Simulation summary

Q: What does r2SCAN+rVV10 give for the reaction Ru(PhEt)(Et-chd·H)* + H2 → RuH(PhEt)* + Et-chd·H2 on amorphous SiO2 with 4.1 OH per nm², carrying the product of O-H* + Ru(PhEt)(Et-chd) → O-Ru(PhEt)(Et-chd·H)* (1.45 nm² cell) (remark: not checked against measurements; one patch of a glass that a learned potential made; the precursor's own reaction is doubtful; the slab has a lower form)?
A: The energy of the adsorbed products relative to the separated reactants is -0.44 eV, the net reaction energy with reactants and products at infinite separation is 0.34 eV and the ΔE_des (gaseous product) is 0.78 eV.

Task: estimate the optB88-vdW//r2SCAN+rVV10 result for the reaction O-H* + Mo(NtBu)2(NMe2)2 → O-Mo(NtBu)2(NMe2)* + HNMe2 (Mo(NtBu)2(NMe2)2 = bis(tert-butylimido)bis(dimethylamido)molybdenum) at a full inhibitor layer of ethanol (bound by EtOH + OH* → C2H5O* + H2O; 5.4 per nm²) on amorphous Al₂O₃ surface with an OH density of 7.2 nm⁻² (1.11 nm² supercell) (remark: not checked against measurements; a surface atom is drawn up, over an unknown barrier; one patch of a glass that a learned potential made; the separated products may be too high; the slab has a lower form).
Answer: net reaction energy with reactants and products at infinite separation 0.84 eV

Task: estimate the RPBE//r2SCAN+rVV10 result for the reaction Ga* + 3 F* + 2 N2H4(g) → Ga vacancy + GaF3(N2H4)2(g) at a top Ga atom (originally bonded to 3 F and 2 O) on fluorinated β-Ga2O3(010), with 11.6 F per nm² (1.37 nm² cell) (remark: not checked against measurements; the surface is metastable, as it has a lower form).
Answer: overall ΔE per removed atom 0.29 eV

Task: estimate the scalar-relativistic r2SCAN result for the molybdenum–palladium neutral-atom pair in isolation (lowest-lying state found, unrestricted orbitals).
Answer: excess of α over β electrons at an interatomic distance of 0.9 Å 4, excess of α over β electrons at an interatomic distance of 1 Å 4, excess of α over β electrons at an interatomic distance of 1.1 Å 4, excess of α over β electrons at an interatomic distance of 1.2 Å 2, excess of α over β electrons at an interatomic distance of 1.3 Å 2 and excess of α over β electrons at an interatomic distance of 1.4 Å 2

Task: estimate the PW6B95-D3(BJ)//ωB97X-D3(BJ) result for the product complex of the gas-phase protolysis Mo(CH2CHCH2)Cp(CO)2 + HCl → MoCpCl(CO)2 + CH3CHCH2 (singlet state) (remark: not checked against measurements).
Answer: H(298 K) − ΣH(free reactants, 298 K) -76.6 kJ/mol

Q: What does B2GP-PLYP-D3(BJ)//ωB97X-D3(BJ) give for the gas-phase dissociative ionization e⁻ + Mo(NtBu)2(OH) → Mo(NtBu)(OH)⁺ + NtBu + 2 e⁻ (remark: not checked against measurements; spin-contaminated)?
A: The thermochemical threshold at 0 K is 11.85 eV.

Q: What does r2SCAN+rVV10//rev-vdW-DF2 give for the reaction Al(CH3)3Br* → Al(CH3)3* + Br* on Al-terminated γ-TiAl(110) (remark: this method puts whole depositions too far uphill; the slab's lower magnetic state isn't used)?
A: The reaction energy at infinite separation of the adsorbed species is -0.41 eV.

Task: estimate the HSE06 hybrid DFT result for a substitutional nitrogen impurity (N_O) in amorphous In-Ga-Zn-O of composition In:Ga:Zn = 1:4:1 (in place of an O atom that had three Ga neighbors at 1.85, 1.91 and 2.01 Å, Fermi level at the bottom of the conduction band, with 1/2 N₂ and 1/2 O₂ as references) (remark: a learned potential made the glass; not checked against measurements, and a related check on crystals missed; a single hole may be bound too weakly; one site in one model).
Answer: E^f (q = 0) 4.40 eV

Task: estimate the a collision-limit estimate on ωB97M(2)//PBE0-D3(BJ) result for the gas-phase reaction [Al(SMe)3]2 → 2 Al(SMe)3 (remark: not checked against measurements).
Answer: log10 of an upper bound on the high-pressure rate constant in s⁻¹ at 200 °C 1.5, log10 of an upper bound on the high-pressure rate constant in s⁻¹ at 300 °C 4.6 and log10 of an upper bound on the high-pressure rate constant in s⁻¹ at 400 °C 6.7

Task: estimate the r2SCAN+rVV10 result for the band of the symmetric C-H stretch of CH3 bonded to Si (3 modes per cell) at the reacting site after the step N-H* + SiMe3(NMe2) → N-SiMe3* + HNMe2 on Si(100)-(2×1), with one NH2 and one H on each dimer, and every NH2 on the same side of the row (1.2 nm² cell) (remark: the product may have lower forms).
Answer: intensity-weighted mean harmonic frequency 3007 cm-1, anharmonic frequency (Morse estimate) 2880 cm-1 and ω_harm (D in place of H) 2161 cm-1

Q: What does r2SCAN+rVV10//rev-vdW-DF2 give for CH₃CH₂OH* dissociation to CH₂CH₂OH* + H* on Cl/Rh(111) with 6.0 Cl atoms/nm² (surface cell area 1.01 nm²) (remark: not checked against measurements; the slab's lower magnetic state isn't used)?
A: The reaction energy at infinite separation of the adsorbed species is 0.28 eV.

Task: estimate the PBEsol on HSE06 geometries result for Si at the Zr position (Si_Zr) in monoclinic ZrO₂ (charge +1, spin 1/2, about C1 symmetry, nucleus: O with 3 Zr at 2.07 to 2.18 Å and 1 O at 2.38 Å, 2.38 Å from the atom with the most spin).
Answer: isotropic hyperfine interaction with the oxygen-17 nucleus -24.6 MHz, oxygen-17 anisotropic hyperfine constant b, defined by A∥ = a + 2b -34.4 MHz, C_Q(¹⁷O) -3.22 MHz and spin-up minus spin-down electron count in the atom's Voronoi cell 0.222 electrons